Computed values

r2SCAN+rVV10 gives the reaction O-H* + MgCp2 → O-Mg(C5H5)* + CpH (first ligand exchange) on Si(100)-(2×1), with one OH and one H on each dimer, and every OH on the same side of the row (1.18 nm² cell) (remark: not checked against measurements) a reaction energy from separated reactants to separated products of -0.79 eV, a reaction energy from isolated reactants to adsorbed products (before desorption) of -0.92 eV and a ΔE_des (gaseous product) of 0.13 eV.
harmonic transition-state theory on r2SCAN+rVV10//rev-vdW-DF2 gives the reaction cyclo[C(CHCH2)CHCHCHCH]* + O* → cyclo[C(CHCH)CHCHCHCH]* + OH* on Ni(111) (remark: the same calculation in rev-vdW-DF2 missed its lab check on barriers) a log10 of the forward reaction rate per site in s⁻¹ at unit coverages and 200 °C of 2.9, a log10 of the forward reaction rate per site in s⁻¹ at unit coverages and 300 °C of 4.6, a log10 of the forward reaction rate per site in s⁻¹ at unit coverages and 400 °C of 5.9 and a common logarithm of the rate constant of the back reaction in s⁻¹ per site, at 300 °C and unit coverages of 4.5.
PBE0-D3(BJ)/SMD//B3LYP-D4 with 12 explicit outer waters gives the aqueous equilibrium [Cr(C3H4N2)(H2O)5]³⁺ ⇌ [Cr(C3H4N2)(OH)(H2O)4]²⁺ + H⁺ (ligand, in any protonation state: pyrazole) (remark: the same calculation in ωB97M-V/SMD missed its lab check; the method's mean absolute error on like measurements is 2.2 log units) an acid dissociation exponent at 25 °C of 0.7.
transition-state theory on r2SCAN+rVV10 gives (2,4-dimethylpentadienyl)(ethylcyclopentadienyl)ruthenium adsorbed on Cu2O(100) with 5.6 bridging OH per nm² (a model of copper's native oxide) (1.43 nm² cell, gas at 10 Pa) (remark: not checked against measurements; crowded by its periodic images) a log10 θeq of the intact molecule at 250 °C, neglecting reactions of -3.3.
detailed balance with unit sticking on rev-vdW-DF2 gives CH2NH(ads) on Si-terminated MoSi2(112), tetragonal phase (remark: this method missed its lab check on binding energies) a log10(kd/s⁻¹) for desorption at 200 °C of -0.4, a log10(kd/s⁻¹) for desorption at 300 °C of 2.7 and a log10(kd/s⁻¹) for desorption at 400 °C of 4.8.
transition-state theory on optB88-vdW//r2SCAN+rVV10 predicts that the reaction [C2H6N]* + HfCl4 → Cl* + [C2H6N]HfCl3 at a full inhibitor layer of (dimethylamino)trimethylsilane (bound by SiMe3(NMe2) → SiC3H9* + C2H6N*; 1.3 per nm²) on bare TiSi2 (C54) (001) (1.57 nm² surface unit cell, gas-phase pressure of 10 Pa) (remark: not checked against measurements; from a constrained structure, not a true saddle; the slab has a lower form; the top may be a constrained point on the way into the layer; with estimated vibrations) has an Arrhenius parameter Ea for the rate constant from the adsorbed state at 250 °C of 0.07 eV, a log10 of the rate constant from the adsorbed state in s⁻¹ at 250 °C of 12.8 and a log10 of the reaction probability at 250 °C of -0.1.
r2SCAN+rVV10 gives a surface Hf atom (bonded to 6 O, and to C of the adsorbate; 1.4 Å below the adsorbate-free surface's top heavy atom) beside intact adsorbed AlMe3 on am-HfO2 with a surface OH concentration of 6.7 per nm² (at a coverage of 0.84/nm²) (remark: one small patch, and a learned potential made the glass; a bond of the surface opens) a distance from Hf to its nearest bonded O neighbour of 2.03 Å, a maximum bond distance r_max(Hf–O) of 2.26 Å and a substrate–adsorbate bond distance d(Hf–C) of 2.71 Å.
unimolecular rate theory on ωB97M(2)//PBE0-D3(BJ) gives gaseous Al(EtCp)I2 (p = 10 Pa, p(N2) = 100 Pa) (remark: the same calculation in ωB97M-V missed its lab check on main-group rates; faster routes may be missing) a log10 of the upper limit to the total single-step unimolecular decomposition rate in s⁻¹ at 100 °C of -14.1, a log10 of the upper limit to the total single-step unimolecular decomposition rate in s⁻¹ at 200 °C of -8.3, a log10 of the upper limit to the total single-step unimolecular decomposition rate in s⁻¹ at 300 °C of -4.5, a log10 of the upper limit to the total single-step unimolecular decomposition rate in s⁻¹ at 400 °C of -1.9 and a temperature where the upper bound to the summed rate of one-step unimolecular decomposition pathways equals 0.01 s⁻¹ of 395 °C.
scalar-relativistic ωB97M-V gives an isolated B⁰–Tl⁰ atom pair (head-on impact, CM-frame energies, lowest electronic state obtained) (remark: not checked against measurements; lacks spin-orbit coupling, which matters here) a distance of closest approach at 1 eV of 1.714 Å, a distance of closest approach at 3 eV of 1.590 Å, a distance of closest approach at 10 eV of 1.375 Å, a distance of closest approach at 30 eV of 1.132 Å and a distance of closest approach at 100 eV of 0.865 Å.
optB88-vdW//r2SCAN+rVV10 gives the reaction MoO2Cl2 → MoO2Cl* + Cl* at a full inhibitor layer of (dimethylamino)trimethylsilane (bound by SiMe3(NMe2) → SiC5H14N* + ½ H2; 1.9 per nm²) on clean Ru(0001) (1.57 nm² surface unit cell) (remark: not checked against measurements; a lower path may exist; the inhibitors move aside, over an unknown barrier; the top may be a constrained point on the way into the layer) a TS energy relative to separated reactants of -0.69 eV.
r2SCAN+rVV10 gives the band of the symmetric Si-C stretch of CH3 bonded to Si (mixed with the bend of NH bonded to two Si; one mode per cell) at the reacting site after the step N-H* + SiMe3(NMe2) → N-SiMe3* + HNMe2 on α-cristobalite SiO2(101) with 4.9 NH2 per nm² (1.6 nm² cell) (remark: one of several forms of this termination; the product may have lower forms) a mean length of the bonds involved in the stretch of 1.869 Å and a Cartesian force constant of the bonded pair projected onto the bond axis of 14.7 eV/Å².
HSE06 on r2SCAN geometries predicts that a Ga atom (bonded to 5 O; 3.39 Å from the defect) at an O vacancy holding one H (charge +1; as H on metal; the missing O was bonded to 3 In; nearest metals In at 1.9 Å, In at 2.2 Å, In at 2.3 Å, Ga at 2.9 Å and Ga at 3.5 Å) in amorphous InGaZnO4 quenched at 3 K/ps (remark: such values missed their lab check; a learned potential made the glass) has a C_Q(⁷¹Ga) of 9.1 MHz.
DFT-LDA gives TiO2:Al (rutile, 2 Al_Ti + 1 V_O in 8 f.u.) (lowest arrangement found, (110) film strained 50% of the way to the lattice of RuO2, space group Cm) (remark: not checked against measurements) a strain energy relative to the unstrained cell of 19.1 meV per formula unit, a ⟨σ∥⟩ (tension positive) of 4.1 GPa, an in-plane strain εa imposed through the basal lattice constant (tensile > 0) of -0.82 % and an in-plane epitaxial strain applied through c (positive for tension) of 2.57 %.
CCSD(T)//ωB97X-D3(BJ) predicts that the gas-phase dissociation GaMe2(GeH3) → GaMe2 + GeH3 (remark: not checked against measurements) has an energy required to break the bond at T = 0 K of 2.94 eV.
r2SCAN+rVV10 gives dimethylamine adsorbed on an adsorbate-free Ta(110) surface (coverage 0.81 × 10¹⁴ cm⁻², molecular state) an energy cost of deforming the surface to its adsorbed geometry of 0.29 eV, an adsorbate preparation energy of 0.04 eV, an adsorbate-surface interaction energy E_int at the adsorbed geometry of -1.77 eV and a nonlocal dispersion contribution to the adsorption energy of -0.31 eV.
ωB97M-V//ωB97X-D3(BJ) predicts that the gas-phase ion-pair formation e⁻ + BMe2(NH3) → BMe2⁻ + NH3⁺ + e⁻ (remark: not checked against measurements) has a 0 K thermochemical threshold energy of 10.85 eV.
r2SCAN+rVV10 gives polar orthorhombic HfO2 (space group Pca2_1) with 6.25% of the cations replaced by Sc and 6.25% by Nb (zero stress, one Hf28Sc2Nb2O64 special quasirandom structure (SQS)) (remark: not checked against measurements) a cell length a of 5.224 Å, a lattice constant b of 5.006 Å and a lattice parameter c of 5.035 Å.
PBEsol on rescaled r2SCAN geometries predicts that (0001) cleavage through a layer of interstitial H in SiC (silicon carbide) [P6_3mc, No. 186] (4H crystal, H sheet density 24.4 × 10¹⁴ cm⁻² (2 per primitive planar cell), no net cell charge, split between atomic layers 1.89 Å apart, exposing Si on one face and C on the other) (remark: not checked against measurements; may depend on the slab's thickness; the guests by themselves already part the crystal) has a change in the work of rigid separation from the pure host value, per hydrogen atom of -2.00 eV.
ωB97X-D3(BJ) predicts that gaseous AlPhCl2 (name: dichloro(phenyl)aluminium) has a net atomic charge of aluminum in the Hirshfeld scheme of 0.54 e, a Hirshfeld charge on the phenyl ligand of -0.13 e and a Hirshfeld (stockholder) charge of each Cl atom of -0.21 e.
PBEsol on rescaled r2SCAN geometries gives an interstitial chlorine atom in NiSi (nickel monosilicide) [Pnma, No. 62] (Cl kicks out one Si and occupies its site, HCl and H2 partial pressures of 1 bar each, neglecting compound formation) (remark: not checked against measurements; the small cell strains the interstitial, raising its energy) a log10 of the chlorine solubility (atoms per host atom) at 100 °C of -79.0, a log10 of the chlorine solubility (atoms per host atom) at 400 °C of -46.0 and a log10 of the chlorine solubility (atoms per host atom) at 800 °C of -30.5.
scalar-relativistic r2SCAN predicts that an isolated Kr⁰–In⁰ atom pair (lowest electronic state found, interaction energy divided by the bare nuclear Coulomb repulsion) (remark: not checked against measurements) has a φ(r = 1.3 Å) of 0.00326, a φ(r = 1.4 Å) of 0.00243, a φ(r = 1.5 Å) of 0.00182, a φ(r = 1.6 Å) of 0.00136, a φ(r = 1.8 Å) of 0.000760 and a φ(r = 2 Å) of 0.000425.
PBEsol on HSE06 geometries gives an oxygen divacancy in monoclinic zirconia (charge -1, spin 1/2, on the O site with 4 Zr at a mean 2.21 Å and the O site with 4 Zr at a mean 2.21 Å, about Ci symmetry, nucleus: O with 3 Zr at 2.06 to 2.12 Å, 2.06 Å from the atom with the most spin, mean of 2 alike) a ¹⁷O A_iso of 1.63 MHz, an electron–nuclear dipolar coupling constant T for ¹⁷O (A∥ = A_iso + 2T) of -1.17 MHz and a Voronoi spin population of the atom of 0.015 electrons.
transition-state theory on r2SCAN+rVV10 gives the reaction Al-O + H2O → Al-OH + H-O of one molecule with one Al-O bond in MgAl2O4 (amorphous) (one representative bond, d(Al–O) = 1.78 Å, forming ∠Al–O–Al = 112° and 117°, attacked Al bound to 4 O, leaving O to 3 Al) (remark: not checked against measurements; a learned potential made the glass; other bonds change too; the search is unsure in glasses with a metal; includes the molecule's move from another atom, where it may react more easily; rough, as the saddle's unstable mode wasn't resolved; the attacked bond doesn't fully break; a higher saddle may lie on the way; no tunnelling or back reaction) a log10 of the rate constant in s⁻¹ from the pre-reaction complex at 400 °C of 3.8 and a log10 of the rate constant in s⁻¹ from the pre-reaction complex at 900 °C of 7.9.
PBE0-D3(BJ) predicts that gaseous Lu(NEtMe)3 has an electric dipole moment of 3.25 D, an energy of the highest-lying occupied molecular orbital of -5.29 eV, a computed HOMO–LUMO gap of 4.16 eV, a zero point energy of 857.0 kJ mol⁻¹, a standard molar entropy at 298 K of 604 J/(mol K) and a harmonic wavenumber of the strongest infrared band of 2938 1/cm.
DFT (PBEsol) gives tetragonal (P42/nmc) ZrO2:In with In at a cation-site fraction of 6.25% and compensating V_O at an O-site fraction of 1.56% (in-plane cell vectors of the polar phase's (001) plane scaled by -2% biaxial strain, own orientation of lowest energy, one special quasi-random Zr30In2O63 cell) (remark: the same calculation in r2SCAN+rVV10 missed its lab check) a mean strain-clamped static permittivity, electronic plus ionic of 40.5, a strain-clamped static relative permittivity normal to the film, fourfold axis perpendicular to the film normal of 54.4, a lowest eigenvalue of the clamped static dielectric tensor of 20.7, an intermediate principal low-frequency dielectric constant at constant strain, ionic plus electronic of 46.0 and a maximum principal static dielectric constant, strain-clamped of 54.9.
r2SCAN meta-GGA predicts that the vacancy in Rh (rhodium) [Fm-3m, No. 225] (remark: not checked against measurements) has a volume of migration of 3.0 Å3, a ν0 (Vineyard) of 25 THz and an imaginary mode frequency at the transition state (absolute value) of 2.9 THz.
harmonic transition-state theory on rev-vdW-DF2 predicts that AlH2(N(CH3)3)* → AlH(N(CH3)3)* + H* on Mo(110) (remark: this method missed its lab check on barriers; no saddle, as the path falls straight to the products; further bonds break past the saddle) has a log10 k_fwd (s⁻¹) at 200 °C of 12.8, a log10 k_fwd (s⁻¹) at 300 °C of 12.8, a log10 k_fwd (s⁻¹) at 400 °C of 12.7 and a common logarithm of the rate constant of the back reaction in s⁻¹ per site, at 300 °C and unit coverages of 11.2.
PBE0-D3(BJ) predicts that the gas-phase reaction Zn(OMe)2 + H2O → Zn(OH)(OMe) + MeOH has an absolute value of the TS imaginary frequency of 866 1/cm, a transition-state O-H bond length (bond being broken) of 1.197 Å, a transition-state Zn-O bond length (bond being broken) of 1.953 Å, an O-H distance of the forming bond at the TS of 1.226 Å and a Zn-O distance of the forming bond at the TS of 1.972 Å.
HSE06 ΔSCF on r2SCAN geometries gives an O atom (neighbours Ga at 1.85 Å (which has 5 O), Ga at 1.88 Å (4 O), Ga at 1.90 Å (4 O); 2.42 Å from the defect) at an O vacancy holding one H (charge -1; as H on metal; the missing O was bonded to 4 Ga; nearest metals Ga at 1.9 Å, Ga at 2.1 Å, Ga at 2.2 Å, Ga at 2.3 Å and Ga at 3.2 Å) in amorphous Ga2O3 (remark: not checked against measurements; a learned potential made the glass; metals trap two of the electrons, and in HSE06 such forms are almost never as stable as charge +1; without the cell's charged background, about 0.2 eV higher per unit of positive charge) a ΔBE(O 1s) relative to the O mean in the defect-free film of 0.53 eV.
ωB97M-V//ωB97X-D3(BJ) gives the gas-phase dissociative electron attachment e⁻ + AlMe2(SiMe3) → AlMe2⁻ + SiMe3 (remark: not checked against measurements) a 0 K thermochemical threshold energy of 2.10 eV.
PBEsol on r2SCAN geometries predicts that an added Sn atom in a-Ta50C25N25 (geometry-optimized from the largest cavities, site average) (remark: the same calculation in r2SCAN missed its lab check; a learned potential made the glass; other atoms move most in some hops; a lower path may be missing; the glass settled further at some sites; single hops understate the barrier to diffusion) has a lowest hopping barrier (single jump) of 2.00 eV and a solution energy at the transition state of the lowest-barrier hop (bulk Sn reference) of 3.72 eV.
transition-state theory on ωB97M-V//r2SCAN+rVV10 with a CCSD(T) cluster correction gives the reaction GaCl3(g) + H* → GaCl2* + HCl(g) (exchange with a surface group; the two bonds swap partners) at a surface Ge atom next to Si on Si(001)-(2×1)-H surface (surface cell area 2.36 nm²) (remark: not checked against measurements) a log10 of the rate constant in s⁻¹ from the adsorbed state at 800 °C of 7.3 and a log10 of the rate constant in s⁻¹ from the adsorbed state at 1000 °C of 8.2.